Computed values

[ωB97M-V//ωB97X-D3(BJ)] gas-phase SiF⁺ production via e⁻ + SiF(OSiH₃) → SiF⁺ + SiH₃O + 2e⁻ (remark: not checked against measurements): thermochemical threshold at 0 K = 12.87 eV
[DFT-PBEsol] Cl-for-Ni substitution at the Σ5 (210)[001] symmetric tilt grain boundary in NiAl of CsCl type, 0.73 nm² per solute atom (remark: not checked against measurements; a lower, rearranged form isn't counted): solute-induced change in the work of separation per solute atom in the Rice-Wang model, solute staying where cleavage leaves it (negative = embrittling) = -3.51 eV
[HSE06 on r2SCAN geometries] amorphous InGaZnO4 of low density (5.24 g/cm³), H atom (of a hydroxyl; nearest O at 0.969 and 2.35 Å; its O has In at 2.12 Å (which has 5 O), In at 2.19 Å (6 O)) at an O vacancy holding two H (charge +2; as one H on metal and a hydroxyl; the missing O was bonded to 2 In and 1 Ga; nearest metals Ga at 1.8 Å, In at 2.3 Å, In at 2.4 Å, Ga at 3.2 Å and In at 3.4 Å) (remark: such values missed their lab check, which had only other elements; a learned potential made the glass): C_Q(²H) = 0.292 MHz, asymmetry parameter of the nuclear quadrupole interaction = 0.07
[harmonic transition-state theory on optB88-vdW//rev-vdW-DF2] MoO(OH)I₂* + H* → MoOI₂* + H₂O* step on the (111) surface of Mo (remark: the same calculation in rev-vdW-DF2 missed its lab check on barriers; the barrier may be far too high, as the path may not begin at the reactant's lowest pose; probably too high; only an estimate, as no saddle converged): lg(kf/s⁻¹) at 200 °C, site-normalised, unit coverages = -12.5, lg(kf/s⁻¹) at 300 °C, site-normalised, unit coverages = -7.8, lg(kf/s⁻¹) at 400 °C, site-normalised, unit coverages = -4.6